DFT results

Calculations on CdK₂CsCl₅ (space group Immm) with r2SCAN with spin–orbit coupling yield a r2SCAN gap with the coupling of 4.36 eV.

With r2SCAN with spin–orbit coupling, we obtain for Au₂Rb₃I (space group I4/mmm) a r2SCAN gap with the coupling of 2.98 eV.

With r2SCAN with spin–orbit coupling, we obtain for ReHgO₄Cl (space group C2/m) a r2SCAN gap with the coupling of 3.31 eV.

With r2SCAN with spin–orbit coupling, we obtain for Zn₂SrK₂O₄ (space group C2/m) a r2SCAN gap with the coupling of 2.47 eV.

Calculations on PtGeS (space group P213) with r2SCAN with spin–orbit coupling yield a r2SCAN gap with the coupling of 1.20 eV.

Calculations on UNaO₃Cl (space group P2₁/m) with r2SCAN with spin–orbit coupling yield a r2SCAN gap with the coupling of 1.79 eV.

Calculations on AgGaP2Se6 (space group P-31c) with r2SCAN with spin–orbit coupling yield a r2SCAN gap with the coupling of 0.82 eV. Experiment gives AgGaP2Se6 (β, trigonal) a band gap of 1.91 eV.

With r2SCAN with spin–orbit coupling, we obtain for PtMg₃H₆ (space group Cmc2₁) a r2SCAN gap with the coupling of 1.52 eV.

With r2SCAN with spin–orbit coupling, we obtain for AgAtCl₂ (space group C2/m) a r2SCAN gap with the coupling of 0.69 eV.

With r2SCAN with spin–orbit coupling, we obtain for rhombohedral KIO₃ (space group R3m) a r2SCAN gap with the coupling of 2.70 eV. In experiments on KIO3 (P1), the optical gap is 4.02 eV (single crystal, 298 K, optical absorption edge).

With r2SCAN with spin–orbit coupling, we obtain for LaRb₃F₆ (space group C2/m) a r2SCAN gap with the coupling of 6.53 eV.

Calculations on HfSeS (space group P3m1) with r2SCAN with spin–orbit coupling yield a r2SCAN gap with the coupling of 0.89 eV.

With r2SCAN with spin–orbit coupling, we obtain for Ga₂BaO₄ (space group P6₃22) a r2SCAN gap with the coupling of 3.71 eV.

With r2SCAN with spin–orbit coupling, we obtain for K2SrThS4 (space group P2/m) a r2SCAN gap with the coupling of 2.75 eV.

Calculations on InNaCs₂I₄ (space group P2/m) with r2SCAN with spin–orbit coupling yield a r2SCAN gap with the coupling of 2.91 eV.

With r2SCAN with spin–orbit coupling, we obtain for C15H7N3S2 (space group P21/m) a r2SCAN gap with the coupling of 1.91 eV.